ωB97M-V//r2SCAN+rVV10 gives atomic Cl adsorbed on amorphous SiO2 with 2.1 OSiMe3 and 2.1 OH per nm² (coverage 0.69 per nm², reacted: on 1 Si, CH3 came loose from the slab, and in the surface 1 Si-C bond opened) (remark: not checked against measurements; one small patch, and a learned potential made the glass; the surface is metastable, as it has a lower form; other products may be lower) an E_ads for reactive adsorption from the gas phase (negative if exothermic) of -1.10 eV.
ωB97M-V//ωB97X-D3(BJ) gives bond cleavage in isolated Ni(PF₃)₂⁻ giving Ni(PF₃) + PF₃⁻ (remark: not checked against measurements; the double hybrid and the other functionals disagree) a dissociation energy at 0 K of 2.73 eV.
HSE06 predicts that a near-interface O vacancy in the nitrided SiO₂/4H-SiC system on the polar (0001) and (000-1) faces (depth 1.5 Å in a-SiO₂ from interface 2, C-face 4H-SiC(0001̄)/nitrided SiO₂, site bound to 2 Si) (remark: one site in one model; a metastable level; this method missed its lab check; includes rebonding) has an optical transition level for charge +2 → +1 above EV of 4H-SiC of 2.65 eV, a relaxation energy after the vertical transition from charge +2 to +1 of 1.88 eV and a configuration coordinate displacement ΔQ for the +2/+1 transition of 8.3 amu^½ Å.
ωB97X-D3(BJ) gives gaseous Mo(CO)3(PMe3)⁻ (doublet, anion of: tricarbonyl(trimethylphosphine)molybdenum) a ZPVE of 3.789 eV.
HSE06 on r2SCAN geometries gives a Zn atom (bonded to 4 O; 2.59 Å from the defect) at interstitial H (charge -1; as a hydroxyl; nearest metals In at 2.4 Å, Zn at 2.5 Å, In at 2.6 Å, Zn at 2.6 Å and Ga at 3.5 Å) in amorphous In-Ga-Zn oxide (In:Ga:Zn = 1:1:4) (remark: such values missed their lab check; a learned potential made the glass; it may ionize in a larger cell; metals trap two of the electrons, and in HSE06 such forms are almost never as stable as charge +1) a ⁶⁷Zn C_Q of -30.0 MHz.
HSE06 on r2SCAN geometries gives a Ga atom (bonded to 4 O; 3.56 Å from the defect) at interstitial H (charge +1; as a hydroxyl; nearest metals In at 2.6 Å, In at 2.6 Å, In at 3.0 Å, Ga at 3.0 Å and Zn at 3.3 Å) in amorphous InGaZnO4 of low density (4.75 g/cm³) (remark: such values missed their lab check; a learned potential made the glass; the sign means little, as η is near 1) a ⁷¹Ga quadrupolar coupling constant C_Q of 15.9 MHz.
r2SCAN on r2SCAN+rVV10 geometries gives a C atom (bonded to 3 H and N; one of 6 alike) of gaseous tris(dimethylamido)indium (In(NMe2)3) (isolated molecule) a ground-state Bader charge of C of 0.40 e and a Bader atomic charge q(C) in the core-hole final state, hole charge counted of -0.74 e.
DD-PBE0 on r2SCAN geometries predicts that interstitial Cu in amorphous LaAlO₃ (in charge state +1, mean value across supercells) (remark: not checked against measurements; a learned potential made the glass) has an overall barrier to travel 10 Å from the most stable position of 1.76 eV.
rev-vdW-DF2//r2SCAN+rVV10 predicts that methoxo(methyl)bis(methylcyclopentadienyl)hafnium adsorbed on a full inhibitor layer of acetic acid (bound by AcOH → C2H3O2* + ½ H2; 7.4 per nm²) on bare W(110) (1.48 nm² cell) (remark: not checked against measurements; its electronic state is in doubt) has a molecular adsorption energy (negative if bound) of -0.54 eV.
r2SCAN-D4//ωB97X-D3(BJ) gives the gas-phase ion-pair formation e⁻ + InMe2(nPr) → InMe2⁻ + nPr⁺ (rearranged) + e⁻ (remark: not checked against measurements) a 0 K thermochemical threshold energy of 8.31 eV.
ωB97M-V/SMD//B3LYP-D4 predicts that the first intermediate in the aqueous cleavage of the Si-O bond of Si(OH)3-OSn(OH)3 (a cluster model of a silicate of Sn) by HF with H3O⁺ (3 further explicit waters, etchant at 1 mol/L, its parts already together, associative path; at this point: adduct) has a Wiberg bond order (WBO) of the silicon–oxygen bond to the leaving group of 0.59, an IAO atomic charge at the Si centre of 1.90 e, an IAO partial charge of the leaving oxygen atom of -1.02 e and a Wiberg bond index of the newly formed Si–F bond of 0.48.
r2SCAN + defect scattering theory gives interstitial N (Nᵢ) in tetragonal Al₄Ca (I4/mmm, no. 139) (remark: not checked against measurements) a direction-averaged residual resistivity per atomic percent in the dilute limit of 32.6 μΩ cm per at.%, an a-axis residual resistivity per atomic percent in the dilute limit of 18.0 μΩ cm per at.% and a c-axis residual resistivity per atomic percent in the dilute limit of 61.9 μΩ cm per at.%.
LDA predicts that tellurium-doped Hf₀.₅Zr₀.₅O₂ in the polar Pca2_1 phase, Te on 3.12% of cation sites (zero pressure, single Zr₁₆Hf₁₅TeO₆₄ SQS realization, uniform (no nucleation or domain walls) switching via Pbcm with through-plane O displacement past the cations) (remark: the same calculation in r2SCAN+rVV10 missed its lab check; real films switch at far lower fields) has a theoretical intrinsic coercivity from the steepest slope of the polarization-reversal path, forward of 17.0 MV/cm and an ideal coercive field from the steepest point of the switching energy profile, backward of 16.5 MV/cm.
r2SCAN predicts that polar o-ZrO₂ with 6.25% of the cations replaced by Ba and 3.12% of the O sites left vacant as compensation ((111)-oriented film, ε = +2% (biaxial), one Zr₃₀Ba₂O₆₂ special quasirandom structure, monodomain, x1 along the long cell axis, x3 along P referenced to fluorite) (remark: not checked against measurements; the polar phase is strongly distorted) has a piezoelectric coefficient e33 of -2.08 C/m², a piezoelectric coefficient e31 of -1.95 C/m², a piezoelectric coefficient e32 of -2.52 C/m², a piezoelectric coefficient e15 of -0.31 C/m² and a piezoelectric coefficient e24 of 0.38 C/m².
PBEsol on rescaled r2SCAN geometries predicts that a free-standing 1.76 nm thick (11-20) film of hexagonal Ru (P6₃/mmc, no. 194) (13 monolayers) (remark: functionals differ widely on its moments) has a highest atom-resolved magnetic moment of 0.00 μ_B.
rev-vdW-DF2 gives Te_Se in free-standing monolayer 1T-PtSe₂ (remark: a lower bound, as the guest's own compounds aren't counted; not checked against measurements) a formation enthalpy of the neutral defect in the Pt-rich limit, with the Te chemical potential set by solid Te of -0.28 eV and a formation enthalpy of the neutral defect in the Se-rich limit, with the Te chemical potential set by solid Te of 0.16 eV.
r2SCAN+rVV10 on rev-vdW-DF2 geometries gives an ordered monolayer of the thiol C18H38S (R-SH → RS* + H*, R = octadecyl, H* on a surface anion) on bare rutile TiO2(110) (remark: not checked against measurements; sensitive to the slab's thickness; a small difference, which magnifies errors; at one density or more, not every molecule is bonded to the surface; at one density or more, protons moved, so the layer isn't quite the equation's product) a ΔE per added molecule (3.49 → 5.23 molecules/nm², ΔE < 0 favorable) of -1.4 eV.
r2SCAN+rVV10 predicts that the etch step Cl2(g) → 2 Cl (each on 1 Al and 2 Ru) (Cl2 breaking its Cl-Cl bond) on clean RuAl(110) (1.00 nm^2 surface supercell) (remark: not checked against measurements; r2SCAN+rVV10's magnetism here may be an artefact) has a ΔE from the separated reactants to the product of -4.87 eV.
r2SCAN gives In₂O₃ (Ia-3) doped with tungsten to 9.5×10²⁰ cm⁻³ (3.12% of the indium sites) (periodic array of neutral dopants, site beside 6 O, at the undoped r2SCAN lattice, lowest competing form, moved to the site beside 6 O, site symmetry -3) (remark: not checked against measurements) an energy relative to the preferred form with site symmetry 2 of 0.19 eV, an average distance from W to its nearest neighbors of 2.033 angstrom, a shift of W away from its nominal lattice site of 0.00 angstrom and a net magnetic moment per dopant of 1.61 μ_B.
r2SCAN gives Al at the Σ19 (331)[1-10] symmetric tilt grain boundary in fcc Cu (most stable site, one solute atom per 1.11 nm²) a shortest Al–Cu interatomic distance involving the solute of 2.54 angstrom, a net Bader charge of the Al solute of 1.58 e and an atomic volume of the Al solute (Voronoi) of 12.4 Å³.
RPBE//r2SCAN+rVV10 gives the reaction RuCp2 → Ru(C5H5)* + C5H5* (dissociative adsorption) on bare Rh(111) (0.99 nm² cell) (remark: r2SCAN+rVV10 missed its lab check on barriers; a barrierless path may exist; a higher saddle may lie on the way; a lower path may exist; crowded by its periodic images; its electronic state is in doubt; r2SCAN+rVV10's magnetism here may be an artefact; the saddle covers only a later part of the step; the saddle may be that of another motion) an Ea (relative to the path's starting point) of 0.04 eV, a relative energy of the transition state (zero = separated reactants) of 0.78 eV, a barrier for the reverse reaction of 0.93 eV and an overall kinetic barrier (largest cumulative energy climb between any state and a later one) of 0.78 eV.
HSE06 predicts that a Ru-on-Hf substitution (Ru_Hf) in monoclinic HfO₂ (total spin moment of 1 μB in the -1 charge state and 0 μB in the -2 charge state) has a configuration coordinate displacement ΔQ for the -1/-2 transition of 2.06 amu^½ Å and a maximum ionic displacement between the -1 and -2 charge states of 0.15 angstrom.
RPBE on rescaled r2SCAN geometries predicts that a free-standing 0.59 nm thick (101) film of tetragonal MoSi₂ (I4/mmm, no. 139) (6-atomic-layer slab, Si-terminated on both sides, unrelaxed spacing of 0.99 Å to the subsurface Mo layer) (remark: not checked against measurements) has a formation energy per atom relative to the parent bulk crystal at 0 K of 0.594 eV atom⁻¹ and a surface excess energy based on nominal area at 0 K of 2.07 J/m².
LC-ωPBE-D3(BJ)/SMD//B3LYP-D4 predicts that Si-N bond breaking by acid hydrolysis (H₃O⁺ in water, Si3N4 cluster model Si(NH₂)₂(OH)-NH₂) (3 additional explicit H₂O, etchant at 1 mol L⁻¹, associative reaction path) (remark: this method missed its lab check; ωB97M-V's Si-N barriers are far below those from measured etch rates) has an overall free-energy barrier ΔG‡ (25 °C, largest climb from the reactants or any earlier minimum) of 38.7 kJ mol⁻¹ and a decadic logarithm of the Eyring–Polanyi rate per bond in s⁻¹ at 25 °C with etchant at 1 mol dm⁻³ of 6.0.
r2SCAN gives Cu substituting for Al at the Σ5 (310)[001] symmetric tilt grain boundary in NiAl with the CsCl structure (one Al atom replaced by solute per 0.78 nm² of GB, 1.9 Å from the boundary plane) (remark: not checked against measurements) a segregation energy relative to a substitutional site in bulk NiAl (negative = favorable segregation) of 0.09 eV.
r2SCAN with HSE06 band edges predicts that a Si-on-N substitution (Si_N) in monoclinic Al₃N₄Y (Cm, no. 8) (ordered alloy, Wyckoff position 2a, coordinated by 4 Al at an average distance of 2.02 Å) (remark: a lower state may be missing; the host's gap may be too narrow; this method missed its lab check) has an acceptor ionization energy (0/-) of 2.12 eV and an Ec − ε(0/-) of 1.59 eV.
RPBE//rev-vdW-DF2 predicts that Al(C₂H₅)₂Cl(ads) → Al(C₂H₅)₂(ads) + Cl(ads) on CoAl(110) with mixed Al/Co termination (remark: this method puts whole depositions too far uphill) has a reaction energy E_rxn, non-interacting separate adsorbates of -0.27 eV.
r2SCAN-D4//ωB97X-D3(BJ) predicts that the gas-phase dissociative electron attachment e⁻ + SnMe(OMe) → Sn(OMe)⁻ + CH3 (remark: not checked against measurements) has a 0 K thermochemical threshold energy of 1.23 eV.
PBEsol gives layered hexagonal (held flat) Al0.67Sc0.33N with Ca on 2.08% of the cation sites and O on 2.08% of the anion sites (stress-free, one quasi-random Al31Sc16CaN47O cell) (remark: not checked against measurements) a relative energy (wurtzite phase = 0) of 45.1 meV per formula unit.
BEEF-vdW on rev-vdW-DF2 geometries gives an ordered monolayer of the amine C8H19N (R-NH2 → RNH2*, R = octyl) on clean Cu₂O(111) surface (molecular coverage 4.84 nm⁻², 3 per periodic cell) (remark: not checked against measurements; a non-stoichiometric surface may be more stable; not every molecule is bonded to the surface; includes a rearrangement of the surface) a monolayer formation energy per molecule from the uncoated substrate and the vapor (negative values favorable) of -1.48 eV.
LDA on r2SCAN+rVV10 geometries gives a freestanding (101)-oriented tetragonal HfO₂ (P42/nmc) thin film with a thickness of 6 cation layers (indexed using lattice constants 3.6 × 3.6 × 5.2 Å, uncoated, 1 V_O and 2 Hf-site Nd per lateral cell of 45 Å², dopants confined to the outermost cation plane) (remark: not checked against measurements; the doped film is only metastable) a solution energy (taking up hexagonal Nd2O3 and giving off monoclinic HfO2) of -1.112 eV per Nd and a vacuum-level offset of the doped film minus that of the undoped film (dopant-side face relative to the opposite face) of -0.35 eV.
rev-vdW-DF2 gives scission of SiHI* into SiI* and H* on the (011) face of IrSi terminated by Si (axes b < a < c) (remark: the saddle has no imaginary mode on a rigid slab) a transition-state Si–H bond length for the bond being broken of 2.37 angstrom, a net QTAIM charge on the adsorbate in the transition state of 0.16 e and a ΔE_ZPE‡ for the forward reaction of -0.04 eV.